Calculated properties

Cu3PS4 (copper thiophosphate) (space group No. 215), keeping the Cu3PSe4 lattice
functional: PET-MAD-S 1.6 (machine-learned potential)
lowest ω_opt(Γ) (< 0 if imaginary): 56.79 cm^-1

K2LiIrCl6 (space group No. 87), keeping the Rb2LiIrCl6 lattice
functional: HSE12s
lowest ω_opt(Γ) (< 0 if imaginary): -28.02 cm^-1

Ge4Si3C (space group Pm), -2.4% biaxial strain in the (100) plane
functional: r2SCAN
lowest ω_opt(Γ) (< 0 if imaginary): 58.79 cm^-1

cinnabar cadmium telluride (space group No. 152), under biaxial strain of +1.2% in the (10-10) plane
functional: Stillinger-Weber (force field)
lowest ω_opt(Γ) (< 0 if imaginary): 16.86 cm^-1

Ti2CuAl3 (space group No. 166), under biaxial strain of +2.25% in the (11-20) plane
functional: PBEsol
lowest ω_opt(Γ) (< 0 if imaginary): 107.9 cm^-1

MgTaN2 (space group No. 141)
functional: HSE06
lowest ω_opt(Γ) (< 0 if imaginary): 117.5 cm^-1

MgRuGa (space group Pmmm), +2.4% biaxial strain in the (100) plane
functional: HSE06
lowest ω_opt(Γ) (< 0 if imaginary): 144.1 cm^-1

LiScPb2O6 (space group No. 146)
functional: PBEsol
lowest ω_opt(Γ) (< 0 if imaginary): 118.3 cm^-1

Al5Sb3O3 (space group No. 25)
functional: r2SCAN
lowest ω_opt(Γ) (< 0 if imaginary): -111.2 cm^-1

Heusler HfRu2Sn (space group Fm-3m)
functional: optPBE-vdW
lowest ω_opt(Γ) (< 0 if imaginary): 152.6 cm^-1

Ti7Ir (space group No. 200)
functional: PBEsol
lowest ω_opt(Γ) (< 0 if imaginary): 86.85 cm^-1

Rb2AcBiS4 (space group No. 10), under an applied pressure of 4 GPa
functional: r2SCAN
lowest ω_opt(Γ) (< 0 if imaginary): 27.97 cm^-1
mean clamped-ion dielectric constant: 5.394
directionally averaged long-wavelength refractive index: 2.323

FeCuC5N6O (space group No. 107), under biaxial strain of -1.2% in the (001) plane
functional: r2SCAN
lowest ω_opt(Γ) (< 0 if imaginary): -27.69 cm^-1

YPt2Cu (space group P4/mmm)
functional: r2SCAN
lowest ω_opt(Γ) (< 0 if imaginary): 98.04 cm^-1
phonon-limited basal-plane resistivity at room temperature: 9.154 μΩ-cm
phonon-limited resistivity along the c axis at room temperature: 6.580 μΩ-cm
electron-phonon coupling constant λ: 0.102
300 K electron mean free path: 39.29 nm

BaRh2Sb2 (space group No. 139)
functional: HISS
lowest ω_opt(Γ) (< 0 if imaginary): 80.94 cm^-1

Hg2SnSiAs4 (space group I-42m)
functional: SevenNet-0 (machine-learned potential)
lowest ω_opt(Γ) (< 0 if imaginary): 25.53 cm^-1

GeSe2 (space group I41/amd)
functional: AM05
lowest ω_opt(Γ) (< 0 if imaginary): -37.79 cm^-1

Pb4Zr3O10 (space group I4/mmm), on the lattice of Ba4Zr3O10
functional: PBEsol
lowest ω_opt(Γ) (< 0 if imaginary): -123.6 cm^-1

BaLuO6Br (space group P312), at 6 GPa
functional: PBEsol
lowest ω_opt(Γ) (< 0 if imaginary): -68.63 cm^-1

SrHfNiAs2 (space group No. 119)
functional: HSE06
lowest ω_opt(Γ) (< 0 if imaginary): 76.59 cm^-1

GaIn3As4 (space group No. 10), under an applied pressure of 6 GPa
functional: r2SCAN
lowest ω_opt(Γ) (< 0 if imaginary): 34.40 cm^-1

LaAu2AgZn2 (space group No. 164)
functional: PBEsol
lowest ω_opt(Γ) (< 0 if imaginary): 59.01 cm^-1
phonon-limited basal-plane resistivity at room temperature: 20.54 μΩ-cm
phonon-limited resistivity along the c axis at room temperature: 43.69 μΩ-cm
electron-phonon coupling constant λ: 0.630
300 K electron mean free path: 5.722 nm

BaAl2Se2Te2 (space group No. 66), +2% [100] uniaxial strain, lateral dimensions fixed
functional: PBEsol
lowest ω_opt(Γ) (< 0 if imaginary): 28.86 cm^-1
mean clamped-ion dielectric constant: 6.268
directionally averaged long-wavelength refractive index: 2.503

PbFeO3 (space group No. 221)
functional: HSE06
lowest ω_opt(Γ) (< 0 if imaginary): 24.45 cm^-1

HfIrCu (space group No. 63), under biaxial strain of -0.8% in the (010) plane
functional: PBEsol
lowest ω_opt(Γ) (< 0 if imaginary): 85.41 cm^-1

full-Heusler NbNi2Sn
functional: r2SCAN
lowest ω_opt(Γ) (< 0 if imaginary): 117.2 cm^-1

B20 RuGe (space group No. 198), uniaxial [001] strain of -2%
functional: r2SCAN
lowest ω_opt(Γ) (< 0 if imaginary): 117.6 cm^-1

ZrSi2 (space group Cmcm), +3% uniaxial strain along [100], other dimensions held
functional: PET-OMat-S (machine-learned potential)
lowest ω_opt(Γ) (< 0 if imaginary): 132.8 cm^-1

TiNbSnC (space group No. 186)
functional: PBEsol
lowest ω_opt(Γ) (< 0 if imaginary): 72.11 cm^-1
phonon-limited basal-plane resistivity at room temperature: 18.13 μΩ-cm
phonon-limited resistivity along the c axis at room temperature: 52.72 μΩ-cm
electron-phonon coupling constant λ: 0.497
300 K electron mean free path: 5.937 nm

SeO3 (selenium trioxide) (space group No. 182)
functional: r2SCAN
lowest ω_opt(Γ) (< 0 if imaginary): 186.8 cm^-1

K2CdGeO4 (space group No. 82)
functional: PBEsol
lowest ω_opt(Γ) (< 0 if imaginary): 77.19 cm^-1
mean clamped-ion dielectric constant: 3.295
directionally averaged long-wavelength refractive index: 1.815
ne − no: -0.029

Mo3Co (space group No. 223)
functional: MACE-MPA-0 (machine-learned potential)
lowest ω_opt(Γ) (< 0 if imaginary): 105.9 cm^-1